Calculated properties

compound; symmetry; case; functional; result
niobium tungsten sulfide (NbWS4); Cm; -; LDA; D(E) averaged from about 0.2 eV below to about 0.2 eV above E_F 0.451 states/eV per atom
titanium niobium oxide (TiNbO4); I-4m2; (100) surface plane, 3.9 Å thick film; PBEsol; "D(E) averaged from about 0.2 eV below to about 0.2 eV above E_F 0.376 states/eV per atom; highest spin magnetic moment among all atomic sites 0.000 μ_B"